Calculated properties

## ZnIn4P4S [R3m]
PBEsol results
atomic volume: 24 A^3/atom

## CaNiGa6 [No. 123]
r²SCAN results
atomic volume: 18 A^3/atom